DFT results

Formula, System, Theory, Remark, Calculated bandgap of the undoped material [eV]
4H-SiC (space group P6₃mc) with 1.56% of the C atoms replaced by Be (7.6×10²⁰ cm⁻³), "periodic array of neutral dopants, site beside 4 Si (quasi-cubic), at the undoped r2SCAN lattice, site symmetry 3m, no spin-orbit coupling", LAK on r²SCAN geometries, not checked against measurements, 3.008
BP (space group F-43m) doped with 6.7×10²⁰ cm⁻³ Mg occupying 1.56% of the B sublattice, "periodic array of neutral dopants, at the undoped r2SCAN lattice, no spin-orbit coupling", LAK on r²SCAN geometries, not checked against measurements, 1.768
4H-SiC (P63mc) with a substitutional Pb concentration of 1.3×10²¹/cm³ (2.78% of Si lattice sites), "periodic array of neutral dopants, site beside 4 C (hexagonal), at the undoped r2SCAN lattice, site symmetry 3m, no spin-orbit coupling", TASK on r²SCAN geometries, not checked against measurements, 2.955
2H-MoS2 (space group P63/mmc) with F replacing 1% of the S atoms (3.7×10²⁰ cm⁻³), "bulk layered crystal, periodic array of neutral dopants, at the undoped r2SCAN+rVV10 lattice, site symmetry m, no spin-orbit coupling", r²SCAN on r²SCAN+rVV10 geometries, not checked against measurements, 1.030